First-principles data

pyroxene SrMnGe2O6 was studied in r²SCAN+U, where its calculated direct band gap equals 1.98 eV.

K2P2S6 (Immm) was studied in HSE06 hybrid DFT, where its calculated direct band gap equals 2.74 eV.

Within HSE06 hybrid DFT, Bi2O2S (bismuth oxysulfide) (Pnnm) is found to have a calculated direct band gap of 2.03 eV and a calculated band gap with SOC of 1.26 eV.

ordered Mg0.25Hg0.25Zn0.5Se (I-42m) was studied in HSEsol, where its calculated direct band gap equals 1.89 eV, its calculated band gap with SOC equals 1.76 eV, its ρ equals 5.67 g/cm³ and its energy relative to competing phases equals 22 meV per atom.

Gd3CuO6 (P-1) was studied in HSE06 hybrid DFT, where its calculated direct band gap equals 2.50 eV.

Within HSE06 hybrid DFT, CuIn2AsTe2 (I-4m2) is found to have a calculated direct band gap of 0.61 eV and a calculated band gap with SOC of 0.41 eV.

Ca2ZnP2 (Cmc2_1) was studied in HSE06 hybrid DFT, where its calculated direct band gap equals 2.01 eV.

ScF3 (scandium fluoride) (Pm-3m) (NM calculation) was studied in r²SCAN+rVV10, where its calculated direct band gap equals 7.54 eV.